DFT results

## HfSeTe (P1), neutral Se vacancy (site 1 of 5), 30-atom cell
rVV10 results
remark: doubtful: it relaxed to a cell whose proportions differ from the given one's by over 8%
density of states within about 0.4 eV of the Fermi level: 0.390 states/eV per atom

## AgAuSc, thin film exposing the (100) face, approximately 9 Å thick, with Cu on the outermost Ag sites
HSE06 hybrid DFT results
work function: 3.82 eV

## Ca3Cu3Zn8 (C2/m), Ni substituting for Zn (5-fold site), 1 in 16
PET-OMat-S (machine-learned potential) results
substitution energy: 0.24 eV

## Al2GaP3 (C2221, #20), (110) facet, film thickness 5.2 Å
HISS results
electron affinity: 3.86 eV

## Nb4Ta3Zr (P4/mmm, #123), sodium substitutional on zirconium, 1 in every 4 substituted
MACE-MPA-0 (machine-learned potential) results
substitution energy: 2.51 eV

## CdV2Br6, neutral vacant bromine site (next to 3 V) in a sheet, 27 atoms per supercell
r²SCAN+rVV10 results
remark: not the ground state
ionization potential: 4.91 eV

## LaSrO4 (Cm, #8), (010) facet, film thickness 8.1 Å
r²SCAN+D3(BJ)-ATM results
work function: 4.46 eV

## NiPd2Te4 (C2/m, #12), (010) facet, film thickness 10.2 Å
HSE06 hybrid DFT results
density of states within about 0.2 eV of the Fermi level: 0.453 states/eV per atom

## Cr4WHf (F-43m, #216), neutral vacant chromium site, 24 atoms per supercell
MS0 results
density of states within about 0.4 eV of the Fermi level: 0.840 states/eV per atom

## Bi3SbTe6 (P21/m)
HSE06 hybrid DFT results
remark: doubtful: it includes the strain energy of another functional's geometry
formation energy: -0.18 eV per atom

## ordered PdSe0.5S0.5 (P42, #77)
PET-MAD-S 1.6 (machine-learned potential) results
formation energy: -0.42 eV per atom

## Cu4PtMg (F-43m, #216), neutral vacant platinum site, 24 atoms per supercell
r²SCAN+SOC results
density of states within about 0.4 eV of the Fermi level: 0.356 states/eV per atom

## Mo5RuPtAl (Pmm2), neutral Ru vacancy, 32-atom cell, from the pure elements
PET-OMat-S (machine-learned potential) results
formation energy: 2.50 eV

## CsMgTlCl6 (P312), (11-20) surface, 6.6 Å film
r2SCAN meta-GGA results
surface energy: 0.15 J/m²

## Nb2Ta5C7 (R-3m, #166)
DFT (PBEsol) results
density of states within about 0.4 eV of the Fermi level: 0.320 states/eV per atom
shear modulus (Hill average): 231.3 GPa
Young's modulus (Hill average): 564.9 GPa
elastic constant C11: 632.5 GPa
elastic constant C12: 166.2 GPa
elastic constant C13: 214.0 GPa

## ordered CaSe0.25Te0.75 (Cmmm, #65), iodine substitutional on selenium, 1 in every 4 substituted
DFT (PBEsol) results
substitution energy: 1.08 eV